Calculated properties

compound, symmetry, case, theory, remark, result, observed
rhombohedral ordered Ga0.5Al0.5P, R3m, "(11-20) facet, 5.8 Å thick layer", GGA-PBE, -, ionization potential (IP) 5.58 eV, -
rhombohedral germanium(II) telluride, -, "(11-20) facet, 8.3 Å thick layer", PET-OMAD-S (machine-learned potential), -, surface formation energy 0.32 J/m², -
monoclinic Zr4CN3, C2/m, "neutral N interstitial (N_i), 32-atom supercell, referenced to the pure elements", PET-OMat-S (machine-learned potential), -, ΔEf 2.11 eV, -
marcasite-type ruthenium diantimonide, -, "(010) facet, 16.7 Å thick layer", r²SCAN, -, work function 4.77 eV, -
diarsenic triselenide (As2Se3), -, "Se-site I (ISe) (site 1 of 3) in a sheet, 16.7% I doping", GGA-PBE, doubtful, total spin magnetic moment of the cell 0.333 μB; maximum atom-resolved spin moment 0.105 μB, -
hexagonal Rb3Bi, P63/mmc, "(0001) facet, 11.6 Å thick layer", revPBE+D3(BJ), doubtful: it includes the strain energy of another functional's geometry, surface formation energy 0.25 J/m², -
monoclinic Hf2ZrS3Se3, Cm, "free-standing 2D crystal, 1L nanosheet", HSE06@PBE, -, theoretical electronic band gap 1.56 eV, -
monoclinic indium(II) selenide, -, "free-standing 2D crystal, 2-layer stack", PBE+D3(BJ), -, ionization potential (IP) 5.46 eV, -
ilmenite lithium metaniobate, -, "(0001) facet, 18.5 Å thick layer", DFT-LDA, -, conduction band minimum below the vacuum level 3.02 eV, LiNbO3 (R3c): electron affinity = 1.5 eV
PbGeCSi, R3m, "neutral Si vacancy, 28-atom cell", DFT-LDA, -, density of states N(E) averaged over approximately EF ± 0.4 eV 0.297 states/eV per atom, -
orthorhombic zinc monoxide (ZnO), Imm2, "O-site N (NO), biaxial ε∥ = -4.5% on (110), 12.5% N", HSE, -, theoretical largest gap near EF 0.426 eV; theoretical energy gap between occupied and unoccupied states 0.384 eV; maximum atom-resolved spin moment 0.458 μB, "undoped ZnO (wurtzite, P63mc): band gap = 3.35 eV (300 K, direct)"
orthorhombic InGaAsP, Pmc21, -, GGA-PBE, -, volume per atom 24.9 Å³/atom, -